First-principles data

bare Si0.5Ge0.5(100), with buckled dimers (p(2×2)), recoil ejection of Ge from the surface, kick along the outward normal to the Ge atom, which has 3 Ge-Ge and 1 Ge-Si bonds to the surface and lies 1.50 Å below the highest atom, 1.22 nm² cell at 0 K / r²SCAN (remark: Bader's method divides the host's own bonds unreliably) / Bader charge of the kicked Ge (before the kick): -0.13 e / mean Bader charge of the Ge bonded to it (before the kick): -0.07 e / mean Bader charge of the Si bonded to it (before the kick): 0.03 e
Ga2O3 with an amorphous structure, Ga atom (bonded to 4 O; 3.56 Å from the defect) at interstitial H (charge +1; as a hydroxyl; nearest metals Ga at 2.4 Å, Ga at 2.5 Å, Ga at 2.8 Å, Ga at 3.0 Å and Ga at 3.1 Å) / LAK on r2SCAN geometries (remark: such values missed their lab check; a learned potential made the glass; includes a lasting rearrangement of the glass) / quadrupole coupling C_Q of ⁷¹Ga: 22.0 MHz
AlGa3P4 (No. 215), point defect Mo_Al, chemically ordered alloy / DD-RSH-CAM / highest stable charge: 1 e / lowest stable charge: -1 e
HZO (No. 7), (Si_Hf + Sr_Hf) complex, polar orthorhombic phase, Hf and Zr in alternate (001) planes, charge -1, spin 1/2, about C1 symmetry, nucleus: Zr with 7 O at 2.05 to 2.27 Å, 2.27 Å from the atom with the most spin / HSE (remark: this charge is never the stable one; the isotropic part is numerically unsure by about 3 MHz; the isotropic part lacks core polarization) / isotropic ⁹¹Zr hyperfine coupling a: 10.7 MHz
amorphous In-Ga-Zn oxide (In:Ga:Zn = 1:1:2), O atom (bonded to 2 In and 2 Zn at 1.95 to 2.45 Å), defect-free, quenched sample 7 / r2SCAN with semicore states (remark: such values missed their lab check; a learned potential made the glass) / quadrupole coupling C_Q of ¹⁷O: -2.54 MHz
decomposition of surface-bound CHCHCHCHCO to surface-bound CCHCHCHCO and hydrogen adatom on Pt(111) / rev-vdW-DF2 (remark: this method missed its lab check) / activation barrier from the adsorbed reactant: 0.58 eV
a Ge dangling bond (backed by three Ge) near the interface of GeO2 on Ge(001), 1.5 Å into the Ge from interface 2, total charge 0, reaction: Ge• + NH3 → Ge-NH2 + H / LC-ωPBE (remark: one path at one site in one model; the bonds that change differ from those named; the released atom ends up bonded, not free; an end point may not be fully relaxed; may include a change elsewhere in the stack; not checked against measurements) / energy of the initial state relative to the neutral dangling bond alone and NH3 in the gas: 0.35 eV / energy of the transition state relative to the neutral dangling bond alone and NH3 in the gas: 1.29 eV / energy of the final state relative to the neutral dangling bond alone and NH3 in the gas: -0.23 eV
initially bare W(110), then modified (added Cl: 10.6 per nm²), recoil ejection of WCl from the surface, kick along the outward normal to the group WCl as a whole, which has 10 W-W bonds to the surface and whose W lies 2.38 Å below the highest atom, 0.85 nm² cell at 0 K, one trajectory after a recoil of 10.86 eV / r2SCAN molecular dynamics / magnetic moment within the WCl's atomic spheres (at 16.95 fs): 0.00 μB / magnetic moment within the WCl's atomic spheres (at 35.48 fs): 0.00 μB / magnetic moment within the WCl's atomic spheres (at 55.93 fs): 1.18 μB / magnetic moment within the WCl's atomic spheres (at 77.99 fs): 2.45 μB / magnetic moment within the WCl's atomic spheres (at 106 fs): 3.21 μB / magnetic moment within the WCl's atomic spheres (at 141.72 fs): 3.11 μB
solid ZnF2 (P42/mnm), etch reaction ZnF2(s) + PEt3(g) → ZnF2(PEt3)(g) / ωB97M-V//r2SCAN+rVV10 (remark: only r2SCAN+rVV10 has a lab check's verdict) / overall reaction energy per atom removed: 1.59 eV
AlTiN2 (No. 141), point defect Ir_Ti, chemically ordered alloy / r²SCAN (remark: not checked against measurements) / solution energy (against bulk Ir and bulk Ti): 5.76 eV
(101) surface of α-cristobalite SiO2 with 4.9 Q³ silanols/nm², those unreacted O-H bonds that were held in place (7 per cell) around the step O-MoCl4* + H2O + H2O → O-MoCl3(OH)* + HCl + H2O (earlier: MoCl5 binds at O-H and loses Cl as HCl), simulation cell of 1.6 nm² / finite-field PBEsol (remark: not checked against measurements; the product may have lower forms; each bond is taken as a local mode) / summed infrared intensity of their stretches (after the step, field normal to the surface): 328 km/mol
amorphous ternary oxide containing gallium and zinc in a mole ratio of 1 to 5, H atom (neighbours Ga at 1.74 Å (which has 3 O), Ga at 1.74 Å (3 O); nearest O at 2.64 and 2.65 Å) at an O vacancy holding one H (charge +1; as H on metal; the missing O was bonded to 2 Ga and 1 Zn; nearest metals Ga at 1.9 Å, Ga at 2.0 Å, Zn at 2.6 Å, Zn at 3.0 Å and Zn at 3.4 Å) / HSE06 on r2SCAN geometries (remark: such values missed their lab check, which had only other elements; a learned potential made the glass) / quadrupole coupling C_Q of ²H: 0.061 MHz / field-gradient asymmetry η: 0.45
amorphous ternary oxide containing gallium and zinc in a mole ratio of 5 to 1, Ga atom (bonded to 4 O and 1 H; to 4 O without the defect; 1.81 Å from the defect) at an O vacancy with one H 2.1 Å away (charge -1; as H on metal; the missing O was bonded to 3 Ga; the metals nearest to the vacant site are Ga at 1.5 Å, Ga at 1.7 Å, Ga at 2.5 Å, Ga at 3.5 Å and Zn at 3.5 Å) / HSE06 on r2SCAN geometries (remark: such values missed their lab check; a learned potential made the glass; metals trap two of the electrons) / quadrupole coupling C_Q of ⁷¹Ga: -18.3 MHz
nickel disilicide (No. 225), vacancy-assisted Cu migration, substitutional on the Ni site, paired with V_Ni / PBEsol on r2SCAN geometries (remark: not checked against measurements) / solute-vacancy binding energy (positive if they attract): 0.11 eV
single antimony atom on the (0001) face of magnesium / r2SCAN+rVV10 (remark: this method missed its lab check on barriers) / hopping diffusion barrier in the easiest direction: 0.116 eV
amorphous 3:2:1 indium-gallium-zinc oxide, O atom (bonded to 1 In, 1 Ga and 2 Zn; 3.64 Å from the defect) at interstitial H (charge -1; as a hydroxyl; nearest metals Zn at 2.2 Å, Zn at 2.4 Å, Zn at 2.5 Å, In at 3.0 Å and In at 3.1 Å) / r²SCAN (remark: not checked against measurements; a learned potential made the glass; the structure isn't a minimum in HSE06; it may ionize in a larger cell; metals trap two of the electrons, and in HSE06 such forms are almost never as stable as charge +1; without the cell's charged background, about 0.2 eV higher per unit of positive charge; with the core hole its sign may differ) / initial-state O 1s binding-energy shift (relative to its element's mean in the defect-free film): 0.43 eV / initial-state O 1s binding-energy shift (relative to the same atom without the defect): 0.57 eV
amorphous 1:3:2 indium-gallium-zinc oxide, O atom (neighbours Ga at 1.82 Å (which has 4 O), Zn at 1.90 Å (4 O), In at 2.18 Å (5 O); 3.05 Å from the defect) at an O vacancy (charge 0; the missing O was bonded to 2 Ga and 1 Zn; nearest metals Ga at 1.7 Å, Ga at 1.7 Å, Zn at 2.8 Å, Ga at 3.2 Å and Ga at 3.3 Å) / r²SCAN (remark: such values missed their lab check; a learned potential made the glass) / quadrupole coupling C_Q of ¹⁷O: 5.05 MHz / field-gradient asymmetry η: 0.65
zirconium silicate (No. 141), (Al_Si + Al_Si) complex, spin-1/2 center with charge -1, near-Cs symmetry / r2SCAN on HSE06 geometries (remark: this charge is never the stable one) / net spin on all the Al atoms: -0.01 electrons / net spin on all the O atoms: 1.05 electrons / net spin on all the Si atoms: 0.00 electrons / net spin on all the Zr atoms: -0.03 electrons
interstitial oxygen in amorphous indium zinc oxide (In:Zn = 2:1), at a site where it rests at charge 0 as a peroxide ion, with O bonded to In at 2.16 Å, In at 2.36 Å, In at 2.43 Å, In at 2.57 Å, and O bonded to In at 2.20 Å, In at 2.31 Å / r²SCAN (remark: a learned potential made the glass; not checked against measurements, and a related check on crystals missed; a single hole may be bound too weakly; one site in one model; includes a lasting rearrangement of the glass; a lower form of another sort isn't counted) / transition level below conduction band (0/-1): 0.27 eV / transition level above valence band (0/-1): 0.55 eV
bare, unpassivated (001) surface of the C54 polymorph of TiSi2, surface Si atom (bonded to Si and Ti, and to N and Co of the adsorbate; 0.3 Å above the adsorbate-free surface's top heavy atom) beside reacted Co(CO)3(NO) (split into C3CoO3 (on Si and Ti), N (on Si and Ti) and O (on Si and Ti)), at a coverage of 0.64/nm² / r2SCAN on r2SCAN+rVV10 geometries (remark: the thin slab distorts; the surface is metastable, as it has a lower form; other products may be lower) / Bader charge of Si (ground state): 0.88 e / Bader charge of Si (with the core hole, counting its charge): 0.18 e
pristine Ir(111), ordered monolayer of the phosphonic acid C6H7O3P (R-PO(OH)2 → RPO3H* + ½ H2, R = phenyl) / rev-vdW-DF2 (remark: this kind of calculation missed its lab check) / packing density with the lowest energy per molecule (out of 3.93, 4.49 and 5.24): 3.93 molecules/nm²
Ti (P63/mmc), P migration by the interstitial mechanism, in the fastest direction, within the (001) plane / PBEsol + harmonic transition-state theory on rescaled r2SCAN geometries and vibrations (remark: not checked against measurements; most of the impurity would be trapped at vacancies, so a measured diffusivity would be lower; reaching this path from the most stable site may cost more) / log10 of the diffusivity in m²/s (100 °C): -12.0 / log10 of the diffusivity in m²/s (400 °C): -9.2 / log10 of the diffusivity in m²/s (800 °C): -7.9 / activation energy of diffusion (Arrhenius slope at 400 °C): 0.48 eV / log10 of the diffusion prefactor D0 in m²/s (400 °C): -5.6
amorphous ternary oxide containing indium and zinc in a mole ratio of 5 to 1, O atom (bonded to 3 In; 3.81 Å from the defect) at an O vacancy with one H 4.1 Å away (charge +1; as H on metal; the missing O was bonded to 4 In; the metals nearest to the vacant site are In at 2.2 Å, In at 2.3 Å, In at 2.5 Å, In at 2.7 Å and Zn at 2.9 Å) / LAK on r2SCAN geometries (remark: such values missed their lab check; a learned potential made the glass) / quadrupole coupling C_Q of ¹⁷O: 4.99 MHz
pristine Re(0001), ordered monolayer of the thiol C6H6S (R-SH → RS* + ½ H2, R = phenyl), packing density 4.36 molecules/nm², 2 per supercell / rev-vdW-DF2 (remark: this kind of calculation missed its lab check; such changes were mostly too negative) / change in work function on coating: -1.72 eV
clean monoclinic HfO2(-111) slab, Si atom (bonded to 2 H and N, and to O of the surface) of intact adsorbed trisilylamine, at a coverage of 0.76/nm² / PBEsol ΔSCF on r2SCAN+rVV10 geometries (remark: not checked against measurements; at best metastable, as a reacted form is lower) / core-level Si 2p3/2 binding-energy shift (relative to Si bonded to 3 H and N in gaseous SiH3(NSi2H6)): -1.10 eV
ferroelectric LiNbO3 (R3c), Re on Li's site / r2SCAN with HSE06 band edges (remark: spin-orbit coupling matters here, and is left out; less sure for a partly filled d or f shell; the host's gap is unsure) / transition level above valence band (+3/+2): 3.49 eV / transition level below conduction band (+3/+2): 1.54 eV / transition level above valence band (+2/0): 3.71 eV / transition level below conduction band (+2/0): 1.32 eV
gas-phase dissociative electron attachment e⁻ + ZrCl3(hfac) → ZrCl3⁻ + hfac, hfac: hexafluoroacetylacetonato / r2SCAN-D4//ωB97X-D3(BJ) (remark: not checked against measurements; a ground state's spin is unsure) / thermochemical threshold energy at 0 K: 3.77 eV
gallium arsenide, point defect Pt_i, charge +1, spin 1/2, about C1 symmetry, nucleus: As with 4 Ga at 2.46 to 2.54 Å and 1 Pt at 2.62 Å, 4.28 Å from the atom with the most spin / DD-PBE0 on HSE06 geometries / quadrupole coupling eQVzz/h of ⁷⁵As: 63.0 MHz / net spin on the atom (in its Voronoi cell): 0.043 electrons
H-covered Si(001)-2×1, band of the Ge-B stretch of BH2 bonded to two Ge (mixed with the skeletal bend at GeH bonded to B, Ge and two Si; the higher in wavenumber of 2 such; one mode per cell) at the reacting site after the step BH3(g) + H* → BH2* + H2(g) (at a surface Ge atom next to Ge), 2.4 nm² cell / GGA-PBEsol (remark: not checked against measurements; the product may have lower forms) / infrared intensity (per cell, field normal to the surface): 0.5 km/mol
gallium phosphide (No. 216), Si on P's site at the Ga core of the perfect 60° dislocation, Burgers vector 1/2⟨110⟩, line along ⟨110⟩, glide plane (111), core structure: glide set, with a 5/7 ring and a single period, one defect per 15.4 Å of line / r²SCAN (remark: not checked against measurements) / transition level above the bulk valence band (0/-1, in the bulk): 0.08 eV
diamond (carbon), point defect Cu_i, charge-neutral, 1 unpaired spin / r2SCAN + T-matrix and Boltzmann transport (remark: this method missed its lab check; leaves out scattering by the defect's spin or reorientation; rough, as it's largely extrapolated to long waves; rough, as its electronic state depends on the k-points; rough, as an atom is too loosely held to be harmonic; the force constants are rough) / lattice thermal conductivity at 300 K (1e21 defects/cm³): 124 W/(m K)
Ag at the (20-21)[1-210] symmetric tilt grain boundary of hcp Ru, solute on the Ru site 2.2 Å away from the interface plane, boundary area of 0.72 nm² per solute atom / r²SCAN (remark: this method missed its lab check) / segregation energy from a substitutional site in bulk Ru (negative if bound): -0.28 eV